Relaxed structures from a DFT study of the reaction C2H4(g) → C2H4* (addition to dangling bonds; one C atom bonds to each site) at two top atoms that face each other across a trough (bare Ge and bare Ge) on otherwise H-covered Ge(110)

They can include metastable forms and reference structures, such as a clean host or a free molecule. Learned potentials proposed many of the starting structures, and made any amorphous part.

A slab (C2Ge60H26), relaxed in r2SCAN+rVV10 with the first 24 atoms held:
88
Lattice="12.0007 0 0 0 11.3144 0 0 0 27.5" pbc="T T F"
H 0 0.889 6
H 4 0.889 6
H 8.001 0.889 6
H 2 3.354 6
H 6 3.354 6
H 10.001 3.354 6
H 0 6.546 6
H 4 6.546 6
H 8.001 6.546 6
H 2 9.011 6
H 6 9.011 6
H 10.001 9.011 6
Ge 0 0 7.257
Ge 4 0 7.257
Ge 8.001 0 7.257
Ge 2 4.243 7.257
Ge 6 4.243 7.257
Ge 10.001 4.243 7.257
Ge 0 5.657 7.257
Ge 4 5.657 7.257
Ge 8.001 5.657 7.257
Ge 2 9.9 7.257
Ge 6 9.9 7.257
Ge 10.001 9.9 7.257
Ge 0.004 1.416 9.235
Ge 4 1.419 9.23
Ge 7.999 1.414 9.237
Ge 2 2.833 9.24
Ge 6.002 2.831 9.239
Ge 10.001 2.826 9.235
Ge 4.003 7.065 9.246
Ge 7.999 7.075 9.235
Ge 11.998 7.072 9.24
Ge 2.003 8.476 9.235
Ge 5.996 8.481 9.231
Ge 10 8.485 9.236
Ge 2.01 4.253 11.227
Ge 5.997 4.25 11.227
Ge 9.996 4.253 11.216
Ge 0.004 5.661 11.234
Ge 7.997 5.667 11.229
Ge 2.004 9.897 11.232
Ge 5.997 9.882 11.228
Ge 9.998 9.899 11.23
Ge 0 11.312 11.229
Ge 4.007 11.311 11.216
Ge 7.989 11.306 11.225
Ge 4.004 5.674 11.257
Ge 7.975 1.426 13.2
Ge 0.009 1.473 13.178
Ge 4.001 1.477 13.157
Ge 9.974 2.828 13.194
Ge 7.999 7.058 13.242
Ge 2.052 8.379 13.179
Ge 5.976 8.444 13.206
Ge 10.001 8.473 13.216
Ge 2.007 2.892 13.251
Ge 6.004 2.885 13.25
Ge 11.988 7.046 13.259
Ge 4.037 6.944 13.364
Ge 2.006 10.054 14.987
Ge 4.087 0.052 15.129
Ge 8.003 0.008 15.179
Ge 11.957 0.055 15.157
Ge 9.968 4.224 15.172
Ge 2.125 4.329 15.23
Ge 5.887 4.32 15.231
Ge -0.001 5.549 15.193
Ge 7.965 5.605 15.2
Ge 6.029 9.899 15.159
Ge 9.995 9.925 15.174
Ge 4.018 5.899 15.625
H 3.987 0.885 16.422
H 7.993 0.879 16.449
H 1.982 3.343 16.418
H 6.037 3.34 16.42
H 9.972 3.3 16.407
H 8.037 6.527 16.437
H 1.916 7.611 16.411
H 0.046 0.891 16.45
H 11.869 6.433 16.453
H 5.979 9.06 16.453
H 10.032 9.063 16.455
C 1.615 8.583 16.786
H 0.554 8.763 16.923
H 3.609 9.181 17.212
C 2.56 9.456 17.235
H 2.293 10.382 17.732

A slab (C2Ge60H26), relaxed in r2SCAN+rVV10 with the first 24 atoms held:
88
Lattice="12.0007 0 0 0 11.3144 0 0 0 27.5" pbc="T T F"
H 0 0.889 6
H 4 0.889 6
H 8.001 0.889 6
H 2 3.354 6
H 6 3.354 6
H 10.001 3.354 6
H 0 6.546 6
H 4 6.546 6
H 8.001 6.546 6
H 2 9.011 6
H 6 9.011 6
H 10.001 9.011 6
Ge 0 0 7.257
Ge 4 0 7.257
Ge 8.001 0 7.257
Ge 2 4.243 7.257
Ge 6 4.243 7.257
Ge 10.001 4.243 7.257
Ge 0 5.657 7.257
Ge 4 5.657 7.257
Ge 8.001 5.657 7.257
Ge 2 9.9 7.257
Ge 6 9.9 7.257
Ge 10.001 9.9 7.257
Ge 4 1.41 9.239
Ge 8.001 1.416 9.236
Ge 11.999 1.412 9.239
Ge 2.001 2.824 9.23
Ge 5.997 2.827 9.235
Ge 10.003 2.83 9.237
Ge 0.004 7.076 9.231
Ge 3.997 7.08 9.235
Ge 8.001 7.073 9.235
Ge 1.998 8.491 9.245
Ge 6.002 8.484 9.239
Ge 10.002 8.482 9.235
Ge 1.994 4.249 11.215
Ge 6 4.251 11.225
Ge 10.012 4.252 11.226
Ge 0.004 5.676 11.23
Ge 3.996 5.665 11.237
Ge 8.005 5.66 11.23
Ge 5.996 9.895 11.233
Ge 10.005 9.888 11.23
Ge 0.003 11.306 11.225
Ge 3.99 11.301 11.224
Ge 8.005 11.302 11.216
Ge 1.995 9.881 11.257
Ge 3.989 1.355 13.241
Ge 8.027 1.413 13.196
Ge 11.996 1.355 13.249
Ge 1.994 2.766 13.152
Ge 5.989 2.768 13.167
Ge 10.025 2.815 13.2
Ge 0.031 7.108 13.213
Ge 8.002 7.086 13.217
Ge 3.954 7.17 13.197
Ge 10.008 8.496 13.244
Ge 6.012 8.511 13.257
Ge 1.971 8.611 13.362
Ge 3.99 5.497 14.991
Ge 1.92 4.173 15.136
Ge 8.036 0.015 15.175
Ge 6.052 4.179 15.152
Ge 9.996 4.233 15.179
Ge 8.006 5.636 15.175
Ge 11.978 5.644 15.164
Ge 5.995 10.016 15.185
Ge 10.041 9.951 15.201
Ge 0.119 11.237 15.231
Ge 3.879 11.244 15.223
Ge 2 9.67 15.618
H 4.026 0.915 16.409
H 8.03 0.94 16.41
H 11.967 0.905 16.419
H 2.019 3.33 16.423
H 10 3.359 16.449
H 9.968 9.029 16.439
H 5.951 3.357 16.453
H 0.023 6.484 16.458
H 7.959 6.49 16.46
H 4.892 7.581 16.533
H 6.107 9.136 16.453
H 2.482 7.092 16.746
C 4.553 6.654 16.982
C 3.225 6.383 17.106
H 5.304 6.032 17.454
H 2.875 5.524 17.667

A slab (C2Ge60H26), relaxed in r2SCAN+rVV10 with the first 24 atoms held:
88
Lattice="12.0007 0 0 0 11.3144 0 0 0 27.5" pbc="T T F"
H 0 0.889 6
H 4 0.889 6
H 8.001 0.889 6
H 2 3.354 6
H 6 3.354 6
H 10.001 3.354 6
H 0 6.546 6
H 4 6.546 6
H 8.001 6.546 6
H 2 9.011 6
H 6 9.011 6
H 10.001 9.011 6
Ge 0 0 7.257
Ge 4 0 7.257
Ge 8.001 0 7.257
Ge 2 4.243 7.257
Ge 6 4.243 7.257
Ge 10.001 4.243 7.257
Ge 0 5.657 7.257
Ge 4 5.657 7.257
Ge 8.001 5.657 7.257
Ge 2 9.9 7.257
Ge 6 9.9 7.257
Ge 10.001 9.9 7.257
Ge -0.001 1.416 9.237
Ge 4 1.417 9.237
Ge 8.001 1.416 9.237
Ge 2 2.827 9.237
Ge 6.001 2.828 9.238
Ge 10 2.828 9.237
Ge -0.001 7.072 9.236
Ge 4 7.076 9.232
Ge 8 7.072 9.236
Ge 1.999 8.483 9.235
Ge 6.001 8.486 9.237
Ge 10 8.485 9.237
Ge 4 0.002 11.232
Ge 7.998 0.004 11.23
Ge 11.999 0 11.23
Ge 1.999 4.243 11.23
Ge 6 4.244 11.232
Ge 10.002 4.242 11.228
Ge 4 5.655 11.222
Ge 8.001 5.659 11.23
Ge 11.999 5.659 11.228
Ge 1.999 9.905 11.227
Ge 6.001 9.901 11.229
Ge 9.998 9.899 11.231
Ge -0.001 1.409 13.225
Ge 3.999 1.417 13.227
Ge 8 1.419 13.225
Ge 2 2.825 13.223
Ge 5.999 2.838 13.234
Ge 9.999 2.829 13.225
Ge 0 7.072 13.221
Ge 3.997 7.075 13.225
Ge 8 7.073 13.222
Ge 2 8.486 13.235
Ge 5.999 8.485 13.219
Ge 10 8.486 13.224
Ge 2.007 4.272 15.197
Ge 5.982 4.283 15.211
Ge 9.997 4.259 15.194
Ge 7.998 5.645 15.195
Ge 11.998 5.641 15.19
Ge 3.99 5.684 15.223
Ge 2.004 9.877 15.235
Ge 6.005 9.916 15.188
Ge 10 9.917 15.195
Ge 0.013 11.281 15.209
Ge 3.991 11.282 15.208
Ge 8.002 11.302 15.194
H 7.998 0.881 16.449
H 11.995 0.881 16.45
H 1.994 3.363 16.443
H 9.995 3.363 16.447
H 11.995 6.548 16.437
H 8.025 6.551 16.441
H 6.019 9.01 16.435
H 9.988 9.018 16.447
H 4.011 0.878 16.452
H 5.998 3.376 16.457
H 4.011 7.837 17.735
C 4.269 6.879 18.174
H 6.338 7.264 18.314
H 3.449 6.197 18.363
C 5.523 6.574 18.497
H 5.778 5.62 18.944

A slab (C2Ge60H26), relaxed in r2SCAN+rVV10 with the first 24 atoms held:
88
Lattice="12.0007 0 0 0 11.3144 0 0 0 27.5" pbc="T T F"
H 0 0.889 6
H 4 0.889 6
H 8.001 0.889 6
H 2 3.354 6
H 6 3.354 6
H 10.001 3.354 6
H 0 6.546 6
H 4 6.546 6
H 8.001 6.546 6
H 2 9.011 6
H 6 9.011 6
H 10.001 9.011 6
Ge 0 0 7.257
Ge 4 0 7.257
Ge 8.001 0 7.257
Ge 2 4.243 7.257
Ge 6 4.243 7.257
Ge 10.001 4.243 7.257
Ge 0 5.657 7.257
Ge 4 5.657 7.257
Ge 8.001 5.657 7.257
Ge 2 9.9 7.257
Ge 6 9.9 7.257
Ge 10.001 9.9 7.257
Ge 0 1.415 9.238
Ge 4 1.416 9.239
Ge 8.001 1.415 9.236
Ge 2.001 2.828 9.239
Ge 6.001 2.828 9.238
Ge 10 2.828 9.237
Ge 0.002 7.072 9.236
Ge 4 7.073 9.234
Ge 8 7.073 9.236
Ge 2.001 8.484 9.233
Ge 5.999 8.486 9.236
Ge 10.002 8.484 9.236
Ge 4 0.001 11.234
Ge 8.001 -0.001 11.226
Ge 2.001 4.242 11.234
Ge 6 4.246 11.23
Ge 10 4.244 11.226
Ge 0 5.659 11.23
Ge 4 5.658 11.23
Ge 8.001 5.662 11.228
Ge 2.001 9.9 11.229
Ge 6 9.899 11.229
Ge 10.002 9.897 11.229
Ge 0.002 11.313 11.23
Ge 0 1.413 13.222
Ge 4 1.418 13.227
Ge 8.002 1.413 13.22
Ge 2.001 2.828 13.23
Ge 6.002 2.833 13.223
Ge 9.999 2.829 13.218
Ge 0.003 7.073 13.221
Ge 3.999 7.071 13.239
Ge 8 7.074 13.223
Ge 2.002 8.486 13.237
Ge 5.998 8.485 13.221
Ge 10.002 8.485 13.222
Ge 2.013 4.279 15.207
Ge 5.992 4.273 15.204
Ge 10.001 4.257 15.188
Ge 8.003 5.641 15.192
Ge 11.999 5.642 15.191
Ge 4.004 5.679 15.238
Ge 2 9.887 15.229
Ge 6.002 9.915 15.191
Ge 10.001 9.916 15.192
Ge 0.009 11.288 15.204
Ge 3.991 11.285 15.206
Ge 8.001 11.298 15.191
H 8.003 0.882 16.443
H 11.988 0.885 16.446
H 6.015 3.361 16.447
H 9.999 3.358 16.44
H 8.018 6.54 16.443
H 11.974 6.545 16.439
H 6.013 9.009 16.438
H 9.99 9.016 16.444
H 4.008 0.878 16.452
H 1.993 3.371 16.453
H 1.133 8.259 18.126
H 2.073 5.981 18.167
C 2.696 6.855 18.318
C 2.189 8.083 18.297
H 3.75 6.677 18.497
H 2.809 8.957 18.458
